## diamond-cubic germanium, S_Ge–C_Ge pair, at the measured lattice, charge +1, spin 1/2, about C3v symmetry, nucleus: Ge with 4 Ge at 2.45 Å, 5.76 Å from the atom with the most spin, mean of 3 alike
r²SCAN on HSE06 geometries results
N↑ − N↓ in the atom's Voronoi cell: 0.015 electrons

## hexagonal gallium mononitride, Li_i–Fe_Ga pair, charge +1, spin 5/2, about Cs symmetry, nucleus: Fe with 4 N at 1.96 to 1.99 Å, part of the defect and with the most spin
PBEsol on HSE06 geometries results
N↑ − N↓ in the atom's Voronoi cell: 3.834 electrons

## anatase titanium(IV) oxide, Cr_Ti, charge -1, spin 3/2, about D2d symmetry, nucleus: Cr with 6 O at 1.97 to 1.98 Å, part of the defect and with the most spin
r²SCAN on HSE06 geometries results
N↑ − N↓ in the atom's Voronoi cell: 2.723 electrons

## o-hafnium(IV) oxide (space group Pca2_1), Zr_Hf–Y_Hf pair, charge +1, spin 1, about C1 symmetry, nucleus: Y with 7 O at 2.14 to 2.42 Å, part of the defect, 4.63 Å from the atom with the most spin
r²SCAN on HSE06 geometries results
remark: the electron may be partly the host's own
N↑ − N↓ in the atom's Voronoi cell: 0.002 electrons

## zinc-blende SiGe (space group F-43m), interstitial Mn, an ordered alloy, charge 0, spin 3/2, about C3v symmetry, nucleus: Si with 4 Ge at 2.38 to 2.40 Å, 4.64 Å from the atom with the most spin, mean of 3 alike
DD-PBE0 on HSE06 geometries results
remark: the ground state is unsure
N↑ − N↓ in the atom's Voronoi cell: 0.000 electrons

## baddeleyite (zirconium(IV) oxide), Mn_Zr, charge +1, spin 2, about C1 symmetry, nucleus: Mn with 6 O at 1.83 to 2.05 Å, part of the defect and with the most spin
DD-PBE0 on HSE06 geometries results
N↑ − N↓ in the atom's Voronoi cell: 2.944 electrons

## ordered Hf0.5Zr0.5O2 (space group Pc), Co_Hf, polar orthorhombic phase, Hf and Zr in alternate (001) planes, charge -2, spin 3/2, about C1 symmetry, nucleus: Zr with 7 O at 1.98 to 2.29 Å, 3.6 Å from the atom with the most spin
DD-PBE0 on HSE06 geometries results
N↑ − N↓ in the atom's Voronoi cell: 0.004 electrons

## 4H-carborundum, Mo_i, 4H polytype, charge +2, spin 1, about Cs symmetry, nucleus: Mo with 6 C at 2.13 to 2.30 Å and 6 Si at 2.20 to 2.57 Å, part of the defect and with the most spin
PBEsol on HSE06 geometries results
remark: the ground state is unsure
N↑ − N↓ in the atom's Voronoi cell: 0.907 electrons

## A-type lanthanum sesquioxide, H_i–V_O pair, charge -3, spin 1, on the O site with 4 La at a mean 2.39 Å, about C3v symmetry, nucleus: La with 7 O at 2.34 to 2.76 Å, 4.02 Å from the atom with the most spin, mean of 6 alike
r²SCAN on HSE06 geometries results
remark: not fully relaxed
N↑ − N↓ in the atom's Voronoi cell: 0.004 electrons

## diamond cubic elemental silicon (space group Fd-3m), Ga_Si–Au_Si pair, charge -1, spin 1/2, about Cs symmetry, nucleus: Si with 4 Si at 2.35 to 2.37 Å, 2.36 Å from the atom with the most spin, mean of 2 alike
DFT-HSE06 results
N↑ − N↓ in the atom's Voronoi cell: 0.039 electrons
spin-up minus spin-down s occupation in the atom's PAW sphere: 0.002 electrons
site-projected net spin of p character (PAW sphere): 0.009 electrons
Nd↑ − Nd↓ in the atom's PAW sphere: 0.004 electrons

## HfSiO4 (space group I41/amd), F on O's site next to a vacancy of O, charge 0, spin 1/2, about Cs symmetry, nucleus: O with 1 Si at 1.63 Å and 2 Hf at 2.12 to 2.25 Å, 3.03 Å from the atom with the most spin, mean of 2 alike
r²SCAN on HSE06 geometries results
remark: this charge is never the stable one
N↑ − N↓ in the atom's Voronoi cell: 0.054 electrons

## alpha-Al2O3 (space group R-3c), Hf on Al's site next to a vacancy of O, charge -2, spin 1/2, about C1 symmetry, nucleus: Al with 6 O at 1.79 to 2.00 Å, 3.0 Å from the atom with the most spin
PBEsol on HSE06 geometries results
N↑ − N↓ in the atom's Voronoi cell: 0.005 electrons